DFT results

At the TASK on r2SCAN geometries level, Ti-doped In2O3 (Ia-3, 4.8×10²⁰ cm⁻³, 1.56% of In sites substituted) (periodic array of neutral dopants, site beside 6 O, at the undoped r2SCAN lattice, site symmetry 2, no spin-orbit coupling) (remark: not checked against measurements; another form is close in energy, and other methods may prefer it) shows a number of delocalised electrons contributed per dopant of 1.
At the r²SCAN level, ruthenium monosilicide (RuSi) in Pm-3m (in shear on (001) along [100], other stresses relaxed) shows an ε_⊥ (normal to the slip plane) at shear strain γ = 1.4% of 0.0 %, an ε_⊥ (normal to the slip plane) at shear strain γ = 3.5% of 0.0 %, an ε_⊥ (normal to the slip plane) at shear strain γ = 7% of 0.1 % and an ε_⊥ (normal to the slip plane) at shear strain γ = 10.5% of 0.3 %.
According to PBEsol ΔSCF on HSE06 geometries, a C atom (bonded to 3 Si at 1.78 to 1.80 Å; 3.3 Å from the defect's centre; 1.2 Å into the 4H-SiC from the interface) at interstitial C (charge 0; 1.1 Å into the amorphous SiO2 from the interface) in a stack of 4H-SiC(1-100)/SiO2 interface structure (remark: atoms' shifts narrowly missed their lab check; one small model of the interface) has a C 1s XPS chemical shift from the mean binding energy in the defect-free 4H-SiC interior of -1.57 eV, an initial-state C 1s CLS vs. the mean line of the defect-free 4H-SiC interior of -1.42 eV and a screening contribution to the C 1s binding-energy shift, referenced to the average peak position inside the 4H-SiC without the defect of -0.15 eV.
According to r2SCAN on HSE06 geometries, the complex formed by a Zr-on-Y substitution and a vacancy on the O sublattice in cubic yttrium sesquioxide (charge 0, spin 1/2, on the Y site with 6 O at a mean 2.28 Å, about C1 symmetry, nucleus: O with 1 Zr at 2.09 Å and 3 Y at 2.28 to 2.34 Å, 2.09 Å from the atom with the most spin) has a ¹⁷O C_Q of -0.82 MHz and a Voronoi spin population of the atom of 0.043 electrons.
According to r2SCAN+rVV10, a bilayer of MoSiGeN4 (N-Si-N-Mo-N-Ge-N from the bottom) on MoSi2N4 in AbBcBbA CbBaBbC stacking (sites lettered from the bottom, anions in capitals, strained to a common lattice) (remark: not checked against measurements) has an energy relative to the AbBcBbA BaAcAaB stacking of 43.90 meV per unit cell, an interlayer spacing d (between the facing atomic planes) of 3.125 Å, a potential step ΔV (upper minus lower vacuum) of -581.7 mV, an in-plane rigid-layer mode frequency of 9.3 1/cm, a rigid-layer LBM frequency of 30.0 1/cm and an interlayer electron transfer (bottom to top) of 0.00 ×10¹² cm⁻².
At the r²SCAN level, vacancy-compensated C-doped tetragonal Hf0.5Zr0.5O2 (P42/nmc), with C on 1.56% of anion sites and vacancies on 1.56% of O sites (stress-free, one quasi-random Hf16Zr16CO62 cell) (remark: the same calculation in r2SCAN+rVV10 missed its lab check; the tetragonal cell is distorted, and is tetragonal only on average; the cell is held, and may deform if free) shows an ε_r^S (static, mean) of 64.5, a smallest principal component of the clamped static dielectric tensor of 19.3, an ε_2^S (static, ε_1^S ≤ ε_2^S ≤ ε_3^S, principal values) of 52.6 and a largest principal static ε_r at constant strain of 121.6.
At the RPBE on r2SCAN geometries level, substitutional Pt on the Ta site in amorphous Ta50C25N25 (mean over sites) (remark: not checked against measurements; a learned potential made the glass; some hops end in hardly any well; sites were chosen for an easy hop of the host's atom) shows an E_m (hop into adjacent Ta vacancy) of 0.56 eV.
According to r²SCAN, an O vacancy near the interface of HfO2/SiO2 on Si(110) (0.5 Å into the amorphous SiO2 from interface 1, the upper (110) face of Si against SiO2, total charge +1, reaction: among the atoms of Si-H-Si, a step that breaks Si-H and forms Si-Si and O-H) (remark: one path at one site in one model; a more direct path may be much lower; more than one step, with one saddle converged; not checked against measurements) has an E_a (forward) of 1.55 eV.
At the r2SCAN + harmonic transition-state theory level, O migration by the interstitial mechanism in CoSi2 in Fm-3m (under 1 bar of O2, as if the solution stayed dilute and no compound formed) (remark: not checked against measurements; one saddle of the network is mostly a move of host atoms, with an assumed prefactor; one hop wasn't confirmed by a DFT saddle, so a barrier may be higher; beyond the dilute limit, so only a formal value) shows a log₁₀[Φ/(atoms m⁻¹ s⁻¹)] at 100 °C of 16.0, a log₁₀[Φ/(atoms m⁻¹ s⁻¹)] at 400 °C of 17.1 and a log₁₀[Φ/(atoms m⁻¹ s⁻¹)] at 800 °C of 17.7.
According to r2SCAN on r2SCAN+rVV10 geometries, the reaction Sn-O + H2O → Sn-OH + H-O of one molecule with one Sn-O bond in amorphous SnO2 (at one 2.05 Å bond picked as typical, with the attacked Sn bonded to 6 O, and the leaving O to 3 Sn at angles of 102° and 130° to the bond) (remark: barely checked against measurements; a learned potential made the glass; other bonds change too; probably about 0.2 eV too low, to judge by coupled cluster on molecules; the search is unsure in glasses with a metal; includes the molecule's move from another atom, where it may react more easily; the attacked bond doesn't fully break) has an activation energy relative to the molecule's lowest-energy state next to the bond of 0.09 eV.
According to HSE06 ΔSCF on r2SCAN+rVV10 geometries, an O atom (in HO4Ru; bonded to Ru, and to Ge of the surface) of reacted RuO4 (turned into HO4Ru (with H from the slab, on Ge)) on Ge(100)-(2×1) with every dimer capped by one OH and one H, the OH groups aligned on one side of the row (coverage 0.78 per nm²) (remark: its lab check passed, but had no case like this; other products may be lower) has an O 1s binding energy (referenced to the vacuum level of the adsorbate-free surface, calibrated to one measured line) of 534.48 eV.
According to ωB97M-V/SMD//B3LYP-D4, the aqueous cleavage of the Si-N bond of Si(SiH3)2(NH2)-NHSiH3 (a cluster model of silicon-rich nitride) by water (3 further explicit waters, in pure water, associative path) (remark: this method missed its lab check; ωB97M-V's Si-N barriers are far below those from measured etch rates) has a gas-phase electronic contribution to the activation free energy at 25 °C of 57.5 kJ mol⁻¹, a continuum solvation correction ΔΔG_solv to the free-energy barrier at 25 °C of -26.9 kJ mol⁻¹, a ZPE contribution to ΔG‡ at 25 °C of -0.3 kJ mol⁻¹, a thermal correction to ΔH‡ at 25 °C (ZPE not included) of -2.5 kJ mol⁻¹ and an entropic contribution (−TΔS‡) to the Gibbs free energy of activation at 25 °C of 50.0 kJ mol⁻¹.